Simulation summary

crystal, symmetry, system, functional, result, expt.
Ba2CaF6, Immm, on the lattice of Ba2PbF6, HSE, calculated band gap 8.3 eV, -
rhombohedral Ga3PO7, "R3m, rhombohedral", -, r2SCAN+D4, highest zone-centre vibration of the computed cell 1144 cm⁻¹, -
rock-salt BaTe, Fm-3m, -0.75% biaxial strain in the (001) plane, PET-MAD-S 1.6+D3(BJ) (machine-learned potential), "energy relative to the unstrained cell 1.195 meV/atom; mean in-plane stress, positive in tension -0.638 GPa", -
Ni2Ge, P63/mmc, -1% biaxial strain in the (0001) plane, r²SCAN, lattice constant a 3.940 Å; lattice constant c 5.069 Å; density 9.261 g/cm³; mean distance to the nearest neighbour 2.361 Å; shortest distance from Ge to its first shell of neighbours 2.275 Å; longest distance from Ge to its first shell of neighbours 2.604 Å, "unstrained Ni2Ge (NiAs type, P63/mmc): a = 3.96 Å"
tetragonal Fe4TiSi3, "P4/mmm, tetragonal", -, r²SCAN, formation energy -0.4 eV per atom, -
tetragonal PbS2 (lead(IV) sulfide), "I4/mcm, tetragonal", +1.2% strain applied along the [100] axis, r²SCAN, calculated band gap 0.3 eV, -
Pb6SeTe5, C2/m, -, GGA-PBEsol, formation energy -0.4 eV per atom, -
rhombohedral Sr3GeN3, "R-3, rhombohedral", at the lattice parameters of Ca3GeN3, HSE, calculated smallest direct gap 1.360 eV, -